Simulation summary

| crystal | space group | case | theory | remark | result |
|---|---|---|---|---|---|
| product-side complex on the gas-phase ligand-exchange pathway from ZrF₄ + AlH₃ to ZrHF₃ + AlH₂F | - | singlet | r2SCAN-D4//ωB97X-D3(BJ) | not checked against measurements | ΔH(298 K) relative to separated reactants -108.0 kJ mol⁻¹ |
| interstitial O in amorphous In-Zn oxide (In:Zn = 1:5) | - | Fermi level at the conduction band minimum, against ½O2 | DD-PBE0 | a learned potential made the glass; not checked against measurements, and a related check on crystals missed | standard deviation of the defect formation energy across sites (q = 0) 0.21 eV; standard deviation of the defect formation energy across sites (q = -2) 0.47 eV |
| single gas-phase pair of neutral Ru and Tl atoms | - | lowest electronic state found, classical scattering by the repulsive part of the potential, Tl striking Ru at rest, by laboratory energy | scalar-relativistic r2SCAN | not checked against measurements | nuclear contribution to the stopping cross section at 302 eV 750 eV Å²; nuclear contribution to the stopping cross section at 907 eV 1460 eV Å²; nuclear contribution to the stopping cross section at 3022 eV 2800 eV Å²; nuclear contribution to the stopping cross section at 9066 eV 4740 eV Å² |
| wurtzite GaN co-doped with Be (8.33% of cation sites) and Ge (8.33% of cation sites) | - | stress-free, one quasi-random Ga40Be4Ge4N48 cell | DFT (LDA) | the same calculation in r2SCAN+rVV10 missed its lab check | high-frequency relative permittivity ε∞ perpendicular to c 5.64; out-of-plane optical dielectric constant (parallel to c) 5.85 |
| the gas-phase dissociative ionization e⁻ + IrHCl → IrCl + H⁺ + 2 e⁻ | - | - | CCSD(T)//ωB97X-D3(BJ) | not checked against measurements | thermochemical threshold Eth(0 K) 16.53 eV |
| amorphous 3:1:2 indium-gallium-zinc oxide | - | O atom (bonded to 3 In and 1 Zn; 2.65 Å from the defect) at an O vacancy (charge 0; the missing O was bonded to 2 In and 2 Zn; nearest metals Zn at 1.7 Å, In at 2.0 Å, Zn at 2.3 Å, In at 2.5 Å and In at 3.2 Å) | HSE06 on r2SCAN geometries | such values missed their lab check; a learned potential made the glass; it may ionize in a larger cell | C_Q(¹⁷O) -2.64 MHz |
| amorphous In-Ga-O with In:Ga = 1:5 | - | H atom (of a hydroxyl; nearest O at 0.973 and 2.00 Å; its O has Ga at 1.88 Å (which has 4 O), In at 2.14 Å (6 O)) at interstitial H (charge +1; as a hydroxyl; nearest metals Ga at 2.4 Å, Ga at 2.6 Å, In at 2.7 Å, Ga at 2.9 Å and Ga at 3.6 Å) | DFT (r2SCAN) | such values missed their lab check, which had only other elements; a learned potential made the glass | ²H quadrupolar coupling constant (C_Q) 0.269 MHz; EFG asymmetry parameter η 0.06 |
| clean Ru(0001) surface | - | reaction Hf(NO3)4 → HfN4O11* + O* (in which further bonds part too), 1.01 nm² cell, gas at 10 Pa | transition-state theory on r2SCAN+rVV10 | this method missed its lab check on sticking probabilities; an upper limit; no saddle was found | log10 of the reaction probability per impingement at T = 250 °C 0.0 |
| reaction RuOI₂(g) + e⁻ → RuI₂⁻(g) + O(g) | - | - | PBE0-D3(BJ)//ωB97X-D3(BJ) | not checked against measurements; a ground state's spin is unsure | thermochemical threshold Eth(0 K) 1.42 eV |
| solid Si3O2Cl8 (SMILES Cl[Si](Cl)(Cl)O[Si](Cl)(Cl)O[Si](Cl)(Cl)Cl) | - | molecular crystal, space group Pnma, 4 formula units per primitive cell | r2SCAN-D4//rev-vdW-DF2 | the same calculation in rev-vdW-DF2 missed its lab check on differences between like compounds | vibrationless sublimation energy Δ_subE at 0 K 86.0 kJ mol⁻¹; subl. enthalpy (298 K) 81.1 kJ mol⁻¹; change in D4 dispersion energy on sublimation (static, gas minus crystal) 61.2 kJ mol⁻¹ |
| TiAl3-type HfGa₃ | - | r2SCAN structure | PBEsol + Boltzmann transport with a constant relaxation time | the same calculation in r2SCAN missed its lab check on Hall coefficients for a constant mean free path; the mean Hall coefficient's sign depends on the scattering that is assumed | normal Hall coefficient at 295 K (low field along a, negative for n-type conduction) -0.601 ×10⁻¹⁰ m³/C; normal Hall coefficient at 295 K in a weak magnetic field parallel to c (negative for n-type conduction) 0.366 ×10⁻¹⁰ m³/C; orientation-averaged normal Hall coefficient at 295 K (low field, negative for n-type conduction) -0.278 ×10⁻¹⁰ m³/C |
| polar orthorhombic (Pca21) HfO₂ with Fe on 6.25% of the cation sites and compensating vacancies on 1.56% of the O sites | - | stress-free, one quasi-random Hf30Fe2O63 cell, single domain, axis 1 the long one and 3 along the polarization as counted from fluorite | hybrid DFT (HSE06) | not checked against measurements | e33 piezoelectric coefficient -1.52 C/m2; e31 piezoelectric coefficient -2.34 C/m2; e32 piezoelectric coefficient -1.63 C/m2; e15 piezoelectric coefficient -0.37 C/m2; e24 piezoelectric coefficient 0.50 C/m2 |
| gaseous TiCpMe⁺ | - | doublet, cation of: (cyclopentadienyl)(methyl)titanium | ωB97X-D3(BJ) | - | net Hirshfeld charge on the Ti atom 0.77 e; charge on the Cp moiety from Hirshfeld population analysis 0.30 e; net Hirshfeld charge on the Me ligand -0.07 e; Hirshfeld spin population on the Ti atom 0.99; total Hirshfeld spin population of the C5H5 fragment 0.04; Hirshfeld spin population on the methyl ligand -0.03 |
| gas-phase reaction SiMe3(NHiPr) → SiHMe3 + HN=CMe2 | - | - | ωB97M-V//PBE0-D3(BJ) | not checked against measurements | one-step enthalpic barrier at 298 K 313.7 kJ mol⁻¹; ΔG^‡ for one step at 298 K, 1 bar 319 kJ mol⁻¹; ΔG^‡ for one step at 500 K, 1 bar 322 kJ mol⁻¹; ΔG^‡ for one step at 700 K, 1 bar 324 kJ mol⁻¹ |
| palladium | Fm3̄m | C at a vacancy trap site, C next to 5 Pd, including the vacancy's formation, C taken from diamond | PBEsol on rescaled r2SCAN geometries | not checked against measurements; run without spin, though r2SCAN would give the crystal moments; a site further from the vacancy may bind it more | energy of solution ΔE_sol (ZPE not included) 1.78 eV |
| gas-phase dissociation MoCpCl(CO)⁺ → MoCpCl⁺ + CO | - | - | ωB97M-V//ωB97X-D3(BJ) | not checked against measurements; a ground state's spin is unsure | dissociation energy at 0 K 1.00 eV |
| bare TiN (100) substrate | - | N atom (in C9H24HfN3; bonded to 2 C and Hf, and to Ti of the surface; one of 2 alike) of the adsorbed product of the step Hf(NEtMe)4 → Hf(NEtMe)3* + NEtMe*, coverage 0.86 per nm² | r2SCAN ΔSCF on r2SCAN+rVV10 geometries | not checked against measurements; the product may have lower forms | initial-state part of the N 1s shift (relative to N bonded to 2 C and Hf in gaseous Hf(NEtMe)4, after adding the adsorbate-free surface's work function) 1.16 eV |
| 3-atom Ru nucleus on a substrate-free MoS₂ monolayer with one S vacancy for every 16 top S sites | - | unreacted with the surface | r2SCAN+rVV10 | this method missed its lab check | energy of the heaped or upright form less the flat-lying form 1.24 eV |
| gas-phase dissociative electron attachment e⁻ + RuCp(allyl)(CO) → RuCp(CO)⁻ + allyl | - | - | B2GP-PLYP-D3(BJ)//ωB97X-D3(BJ) | not checked against measurements | thermochemical threshold Eth(0 K) 2.57 eV |
| Ce-doped t-Hf₀.₅Zr₀.₅O₂ (P42/nmc, 6.25% Ce on cation sites) | - | clamped to the polar phase's (111) plane at +1% biaxial strain, in its own lowest orientation, one quasi-random Hf15Zr15Ce2O64 cell | r2SCAN+rVV10 | - | mean Z* of Ce 5.38 e; mean Z* of Hf 5.33 e; mean Z* of Zr 5.41 e; mean Z* of O -2.69 e |
| F⁺ + Zr + 2e⁻ channel in the electron ionization of gas-phase ZrF | - | - | PBE0-D3(BJ)//ωB97X-D3(BJ) | not checked against measurements; a ground state's spin is unsure; an atom's spin-orbit lowering may be too small | thermochemical threshold Eth(0 K) 23.71 eV |
| gas-phase dissociation GaMe2(PH3) → GaMe2 + PH3 | - | - | CCSD(T)//ωB97X-D3(BJ) | not checked against measurements | BDE at 0 K 0.28 eV |
| β-gallium oxide | - | arsenic substituting for oxygen, charge 0, spin 1/2, on the O site with 3 Ga at a mean 1.91 Å, about Cs symmetry, nucleus: O with 4 Ga at 1.84 to 2.19 Å, 2.94 Å from the atom with the most spin | hybrid DFT (HSE06) | this charge is never the stable one | atomic p spin population ρp (PAW sphere) 0.021 electrons |
| monoclinic hafnium oxide | - | interstitial fluorine atom, net spin 1 μB at charge 0 and 0 μB at charge -1, in a metastable form at charge -1 | DD-r2SCAN | - | charge-state transition level (0/-1) referenced to the VBM 2.20 eV; charge-state transition level (0/-1) under the CBM 4.38 eV |
| monoclinic zirconia | - | zirconium-site vacancy, net spin 1 μB at charge -3 and 0 μB at charge -4 | HISS | one charge is never the lowest (negative U); this method missed its lab check | charge-state transition level (-3/-4) referenced to the VBM 2.37 eV; charge-state transition level (-3/-4) under the CBM 3.76 eV |
| gas-phase electron-impact dissociative ionization AlH(CF₃) + e⁻ → H⁺ + Al(CF₃) + 2e⁻ | - | - | r2SCAN-D4//ωB97X-D3(BJ) | not checked against measurements | thermochemical threshold Eth(0 K) 15.73 eV |
| TiSi2 | Cmcm | off-center F on Si's site, the 4c Si site whose nearest neighbor is Si at 2.51 Å | DFT (PBEsol) | not checked against measurements | relative formation energy of F (most stable site = 0) under extreme Ti-rich conditions, at which a native defect forms at no energy cost 0.20 eV; relative formation energy of F (most stable site = 0) under extreme Si-rich conditions, at which a native defect forms at no energy cost 1.32 eV; E_f − E_f,min for F sites at mid-range chemical potentials 0.20 eV |
| SiO₂/4H-SiC stack with (0001) and (000-1) interfaces | - | C atom (bonded to 4 Si at 1.85 to 1.90 Å; 3.4 Å from the defect's centre; 0.7 Å into the 4H-SiC from the interface at the C face (000-1) of 4H-SiC) at interstitial H (charge -1; 1.7 Å into the amorphous SiO2 from the interface at the C face (000-1) of 4H-SiC) in a stack | PBEsol ΔSCF on HSE06 geometries | atoms' shifts narrowly missed their lab check; one small model of the interface; atoms move off their sites | XPS binding-energy shift of C 1s from the same atom's defect-free value -0.72 eV; C 1s core-level shift in the initial-state approximation, with respect to the same atom in the absence of the defect -0.75 eV; ΔEB^final(C 1s), screening term only, vs. the same atom without the defect 0.03 eV |
| reaction SiCl₂Br₂(g) → SiCl₂Br(g) + Br(g) | - | - | CCSD(T)//ωB97X-D3(BJ) | not checked against measurements | BDE at 0 K 3.85 eV |
| surface reaction CHC_ads → C2_ads + H_ads on Al₃Sc(111), Al/Sc termination | - | - | RPBE//rev-vdW-DF2 | the surface itself rearranges | Ea from the adsorbed reactant 0.99 eV |
| a-Al₂O₃ with OH coverage of 7.2 nm⁻² | - | C atom (bonded to H and 2 C) of intact adsorbed hexafluoroacetylacetone (enol), coverage 0.90 per nm² | PBEsol ΔSCF on r2SCAN+rVV10 geometries | its lab check passed, but had no case like this; one small patch, and a learned potential made the glass; the surface is metastable, as it has a lower form; less sure, as electrons probably drifted into a level that the hole pulls down | C 1s core-electron binding energy (CEBE) from the adsorbate-free substrate's vacuum level on a scale anchored to one measured line 290.47 eV |
| thermal ALD of Ir on Ir(111) from IrCl(CO)3, then O3 | - | doses: 10 Pa for 2 s then 100 Pa for 10 s, with 5 s purges | a mean-field microkinetic model on optB88-vdW//rev-vdW-DF2 (worse than guessing on published processes) | this model missed its lab check; the model has no sink for the precursor's carbon, so any that stays limits growth; saturation is unsure, as dense layers rebuild the surface; no growth of Ir, with solid IrO2 favoured; that may be false, as this functional puts deposition too far uphill | net GPC (Ir, 100 °C) 0.00 atoms/nm²; net GPC (Ir, 200 °C) 0.00 atoms/nm² |